Simulation summary

- Ir(111) surface reaction step IrCl₃(s) + Si(CH₃)₃(s) → IrCl₂(s) + SiCl(CH₃)₃(s), with (s) denoting an adsorbed surface species: RPBE//rev-vdW-DF2 activation barrier from the separately adsorbed reactants 1.64 eV
- ScOsB2 in Pnma, r2SCAN structure, axes b < a < c: r2SCAN + Boltzmann transport with a constant mean free path (remark: this method missed its lab check; the bands' parts of the mean Hall coefficient nearly cancel, so unequal scattering could change even its sign) apparent carrier density from the size of the mean Hall coefficient at 295 K 2.19 ×10²² cm⁻³, Hall mobility at 295 K per nm of mean free path 0.948 cm²/(V s)